Calculated properties

cobalt nickel arsenide CoNiAs2 (space group Pmma, orthorhombic) by DFT (r2SCAN) → magnetic moment 0.00 μB per atom
potassium strontium chromium phosphide KSr2Cr4P4 (space group C2/m, monoclinic) by r²SCAN+rVV10 → magnetic moment 0.00 μB per atom
Ba3Nb6Si4O26 (space group P-62m, hexagonal) by DFT (r2SCAN) → magnetic moment 0.00 μB per atom
CdS2O6F2 (space group P-3, trigonal) by r²SCAN+D4 → magnetic moment 0.00 μB per atom
SrAs3 (space group C2/m) by r²SCAN+rVV10 → magnetic moment 0.00 μB per atom
SrLaO(OH)Se (space group R-3m, rhombohedral) by optB86b-vdW → magnetic moment 0.00 μB per atom
CsSe4S5 (space group P-1) by DFT (PBEsol) → magnetic moment 0.00 μB per atom
chalcopyrite CuBSe2 by hybrid DFT (HSE06) → magnetic moment 0.00 μB per atom
calcium scandium oxide Ca9Sc2O12 (space group Cmcm, orthorhombic) by hybrid DFT (HSE06) → magnetic moment 0.00 μB per atom
Ba2Fe2OSe2F2 (space group I4/mmm, tetragonal) by DFT (r2SCAN) → magnetic moment 0.00 μB per atom
Zn2InAsTe2 (space group Imm2, orthorhombic) by r²SCAN+rVV10 → magnetic moment 0.00 μB per atom
ZrVN (space group P4/nmm) by DFT (r2SCAN) → magnetic moment 0.00 μB per atom
3R beta-CuSCN by DFT (r2SCAN) → magnetic moment 0.00 μB per atom
hafnium lead carbide Hf3Pb2C2 (space group P-3m1, trigonal) by DFT (r2SCAN) → magnetic moment 0.00 μB per atom
ordered AcTe0.5Se0.5 (space group P6_3/mmc, hexagonal) by r²SCAN+rVV10 → magnetic moment 0.00 μB per atom
NaLiCdSnS4 (space group P2/c, monoclinic) by HSE06+D3 → magnetic moment 0.00 μB per atom